First-principles data

r2SCAN0 run on TiMgF6 in Fm-3m, Au_Mg, on 1 of 8 sublattice sites (remark: doubtful) finished: computed widest gap near the Fermi level = 4.306 eV
HSE run on CdPb2S2Se in I4/mmm, Bi_Pb, on 1 of 10 sublattice sites finished: density of states within about 0.4 eV of the Fermi level = 0.162 states/eV per atom
r²SCAN run on NbTa2Ti3Ge4 in Amm2 finished: density of states within about 0.4 eV of the Fermi level = 0.368 states/eV per atom, energy of mixing from Ti3Ta3Ge4 and Ti3Nb3Ge4 in the Amm2 structure = -8.093 meV/atom
HSE run on ordered Zr0.5Ti1.5Ni2InSb in C2 finished: mean distance from Ti to its 4 nearest neighbours = 2.561 Å, mean distance from Zr to its 4 nearest neighbours = 2.612 Å
r2SCAN+SOC run on SnPdY in P31m, V_Sn^0, periodic cell with 27 atoms finished: density of states within about 0.4 eV of the Fermi level = 0.459 states/eV per atom
HSE run on Ga3HgAgBa in P6_3/mmc finished: bulk modulus = 50 GPa
optB88-vdW run on RuNiLaGe2(100) in I-4m2, d_slab = 6.1 Å finished: work function = 3.52 eV
r²SCAN run on Co3Fe2(0001) in R-3m, d_slab = 10.1 Å (remark: not the ground state) finished: density of states within about 0.2 eV of the Fermi level = 0.919 states/eV per atom, spin polarisation near the Fermi level = -70.91 %, largest spin moment on one atom = 2.864 μB
r2SCAN+D3(BJ) run on Mg2VI6 in P-31m, neutral F interstitial, 27-atom cell finished: net spin moment of the cell = 8 μB, largest spin moment on one atom = 2.545 μB
r²SCAN run on InAl5 in P4/mmm (remark: doubtful) finished: density of states within about 0.4 eV of the Fermi level = 0.367 states/eV per atom
vdW-DF-C09 run on ordered Mg0.5Zn0.5Ge0.5Si0.5O3 in Cc finished: computed band gap = 3.28 eV
r²SCAN run on La2CrAl3 in P63/mmc, Mn substituting for Cr, 1 in 6 finished: density of states within about 0.4 eV of the Fermi level = 0.590 states/eV per atom, spin polarisation near the Fermi level = 7.87 %, net spin moment of the cell = 20.14 μB, largest spin moment on one atom = 4.040 μB
GGA-PBEsol run on Na2PdCl6 in R-3 finished: hole mass (harmonic mean over directions) = 4.282 m_e
N12 run on Cd4HgS4Se in R3m, (11-20) surface, 8.3 Å film finished: ionization potential = 5.68 eV
r²SCAN run on InMoO4(001) in P2_1/c, d_slab = 7.3 Å finished: electron affinity = 4.80 eV
GGA-PBEsol run on Pt2Pd3Zn2, (100) film, about 13 Å thick (on the ordered crystal's own axes), with Ni for the outermost Pd (remark: doubtful: the average over energy may be far from the value at the Fermi level itself, and can even change the other way) finished: density of states within about 0.2 eV of the Fermi level = 0.876 states/eV per atom